{"compound": "gaseous Hf(OMe)3(NHMe2)", "system": "name: (dimethylamine)trimethoxohafnium", "method": "ωB97M-V//ωB97X-D3(BJ)", "remark": "not checked against measurements", "adiabatic ionization energy [eV]": 3.92}
{"compound": "gaseous (CF3)2CFC(O)CF2", "method": "ωB97M-V//ωB97X-D3(BJ)", "remark": "not checked against measurements", "adiabatic ionization energy [eV]": 9.29}
{"compound": "gaseous Si2", "system": "name: disilicon", "method": "B2GP-PLYP-D3(BJ)//ωB97X-D3(BJ)", "adiabatic ionization energy [eV]": 7.78, "electron affinity E(optimized neutral) − E(optimized anion) [eV]": 2.01}
{"compound": "gaseous GeCl2(NHMe)", "system": "name: dichloro(methylamido)germanium", "method": "ωB97M-V//ωB97X-D3(BJ)", "remark": "not checked against measurements", "adiabatic ionization energy [eV]": 7.48}
{"compound": "gaseous ZnFI", "system": "name: fluoroiodozinc", "method": "PBE0-D3(BJ)//ωB97X-D3(BJ)", "remark": "not checked against measurements", "adiabatic ionization energy [eV]": 10.13, "electron affinity E(optimized neutral) − E(optimized anion) [eV]": 1.19}
{"compound": "gaseous Ru(CO)3", "system": "name: tricarbonylruthenium", "method": "ωB97M-V//ωB97X-D3(BJ)", "remark": "not checked against measurements; unsure, as CCSD(T) disagrees", "adiabatic ionization energy [eV]": 7.16}
{"compound": "gaseous HfF4(OH2)", "system": "name: aquatetrafluorohafnium", "method": "B2GP-PLYP-D3(BJ)//ωB97X-D3(BJ)", "remark": "not checked against measurements; DFT may falsely share the charge between the ion's pieces", "adiabatic ionization potential (cation consists of loosely bound fragments) [eV]": 11.96}
{"compound": "gaseous In(iBu)", "system": "name: isobutylindium", "method": "ωB97M-V//ωB97X-D3(BJ)", "remark": "not checked against measurements", "adiabatic ionization energy [eV]": 6.82}
{"compound": "gaseous TaCl4(NEt2)", "system": "name: tetrachloro(diethylamido)tantalum", "method": "B2GP-PLYP-D3(BJ)//ωB97X-D3(BJ)", "remark": "not checked against measurements; the ion is at best metastable", "adiabatic ionization energy [eV]": 8.41}
{"compound": "gaseous BFCl", "system": "name: chlorofluoroboron", "method": "CCSD(T)//ωB97X-D3(BJ)", "adiabatic ionization energy [eV]": 7.86}
{"compound": "gaseous [GaI3]2", "system": "name: gallium triiodide dimer", "method": "ωB97M-V//ωB97X-D3(BJ)", "remark": "not checked against measurements", "adiabatic ionisation energy to the rearranged cation [eV]": 8.52, "adiabatic electron affinity (anion optimises to a rearranged structure) [eV]": 2.68}
{"compound": "gaseous Zr(OMe)3(CO)", "system": "name: carbonyltrimethoxozirconium", "method": "ωB97M-V//ωB97X-D3(BJ)", "remark": "not checked against measurements", "adiabatic ionization energy [eV]": 5.43}
{"compound": "gaseous AlEt2", "system": "name: diethylaluminium", "method": "B2GP-PLYP-D3(BJ)//ωB97X-D3(BJ)", "adiabatic ionization energy [eV]": 5.99}
{"compound": "gaseous CH3CCl(CH2)CH3", "method": "ωB97M-V//ωB97X-D3(BJ)", "remark": "not checked against measurements", "adiabatic ionisation energy to the rearranged cation [eV]": 6.91}
{"compound": "gaseous Re(NMe2)", "system": "name: (dimethylamido)rhenium", "method": "ωB97M-V//ωB97X-D3(BJ)", "remark": "not checked against measurements; a ground state's spin is unsure", "adiabatic ionization energy [eV]": 6.95}
{"compound": "gaseous CHCC", "method": "ωB97M-V//ωB97X-D3(BJ)", "remark": "not checked against measurements", "adiabatic ionization energy [eV]": 9.14}